First-principles data

According to RPBE-D3//r2SCAN+rVV10, CHF3 adsorbed on Si0.5Ge0.5(100)-(2×1), with one Cl on each dimer atom (coverage 0.82 per nm², intact) (remark: not checked against measurements; one random arrangement of the alloy) has an electronic adsorption energy ΔE_ads, exothermic negative of -0.13 eV.
At the r2SCAN+rVV10 level, N,N'-dimethylacetamidine adsorbed on α-cristobalite SiO2(101) with 4.9 single silanols per nm² (coverage 0.61 per nm², intact) (remark: this method missed its lab check; at best metastable, as a reacted form is lower in r2SCAN+rVV10) shows an electronic adsorption energy ΔE_ads, exothermic negative of -1.26 eV.
At the rev-vdW-DF2 level, CH3 adsorbed on CH3-covered Ru(0001) (initial coverage 6.9 per nm²) (slab area 1.02 × 10⁻¹⁴ cm² per cell) (remark: this method missed its lab check on clean surfaces) shows an adsorbate binding energy (negative = attractive) of -2.02 eV and a change in E_ads with respect to the pristine surface (positive = less strongly bound) of 0.46 eV.
At the ωB97M-V//r2SCAN+rVV10 level, SiPh(OMe)3 adsorbed on Si(100)-(2×1), with one H on each dimer atom (0.42 intact molecules per nm²) (remark: not checked against measurements) shows an electronic adsorption energy ΔE_ads, exothermic negative of -0.64 eV.
According to rev-vdW-DF2, SiMe3(NHSiMe3) adsorbed on bare Ir(111) (0.98 intact molecules per nm²) (remark: the same calculation in r2SCAN+rVV10 missed its lab check; at best metastable, as a reacted form is lower in r2SCAN+rVV10) has an electronic adsorption energy ΔE_ads, exothermic negative of -0.77 eV.
At the RPBE-D3//r2SCAN+rVV10 level, atomic Cl adsorbed on hydroxylated β-Ga2O3(010), with 5.8 terminal OH and 5.8 bridging OH per nm² (θ = 0.73 nm⁻²) (remark: not checked against measurements) shows an electronic adsorption energy ΔE_ads, exothermic negative of -0.82 eV and an E_ads (vs. ½ Cl2) of 0.47 eV.
According to optB88-vdW//rev-vdW-DF2, RuO3 adsorbed on Al-terminated RuAl(100) (remark: the same calculation in rev-vdW-DF2 missed its lab check) has an adsorbate binding energy (negative = attractive) of -6.79 eV and a formation energy relative to Ru(s), H2O(g) and H2(g) of -1.03 eV.
At the optB88-vdW//rev-vdW-DF2 level, CH3 on Al/Ni-terminated NiAl(110) in the presence of preadsorbed chlorine (7.5 × 10¹⁴ atoms/cm²) (slab area 0.94 × 10⁻¹⁴ cm² per cell) (remark: the same calculation in rev-vdW-DF2 missed its lab check on clean surfaces) shows an adsorbate binding energy (negative = attractive) of -1.83 eV and a change in E_ads with respect to the pristine surface (positive = less strongly bound) of -0.24 eV.
According to rev-vdW-DF2, Hdmap adsorbed on Cu(111) (Hdmap: 1-dimethylamino-2-propanol) (remark: this method missed its lab check) has an adsorbate binding energy (negative = attractive) of -0.78 eV and an E_form using CH4, H2O, NH3 and H2 gases as references of 3.73 eV.
According to RPBE-D3//r2SCAN+rVV10, SiMe2Cl2 adsorbed on bare α-Al2O3(0001) (0.73 intact molecules per nm²) (remark: not checked against measurements; at best metastable, as a reacted form is lower in r2SCAN+rVV10) has an electronic adsorption energy ΔE_ads, exothermic negative of -1.04 eV.
According to RPBE//rev-vdW-DF2, CH3CCH/θ-CuAl2(001) (Al-terminated) (remark: the same calculation in rev-vdW-DF2 missed its lab check) has an adsorbate binding energy (negative = attractive) of -1.58 eV and a ΔEf [CH4(g)/H2(g) reference] of 3.38 eV.
According to r2SCAN+rVV10, benzotriazole adsorbed on bare θ-TaN(0001), ending in Ta (coverage 1.12 per nm², intact) (remark: this method missed its lab check; the surface is metastable, as it has a lower form) has an electronic adsorption energy ΔE_ads, exothermic negative of -5.56 eV.
At the r2SCAN+rVV10//rev-vdW-DF2 level, the N2/Ni(111) adsorption system (remark: the same calculation in rev-vdW-DF2 missed its lab check) shows an adsorbate binding energy (negative = attractive) of -0.59 eV and a ΔEf [NH3(g)/H2(g) reference] of 1.40 eV.
According to rev-vdW-DF2, atomic Br adsorbed on Si-terminated hexagonal MoSi2(10-11) (remark: this method missed its lab check; the surface itself rearranges) has an adsorbate binding energy (negative = attractive) of -3.13 eV and a ΔEf [HBr(g)/H2(g) reference] of -1.45 eV.
At the r2SCAN+rVV10//rev-vdW-DF2 level, SiCl2 on the silicon-terminated PtSi(011) surface, Miller index referred to axes b < a < c (remark: the same calculation in rev-vdW-DF2 missed its lab check) shows an adsorbate binding energy (negative = attractive) of -2.44 eV and a formation energy (gas-phase references: HCl, SiH4, H2) of -2.35 eV.
According to HSE06-D3//r2SCAN+rVV10, OH adsorbed on fluorinated monoclinic HfO2(001), with 7.6 bridging F per nm² (coverage 0.95 per nm², intact) (remark: not checked against measurements; one of several forms of this termination; the surface is metastable, as it has a lower form) has an electronic adsorption energy ΔE_ads, exothermic negative of -1.11 eV.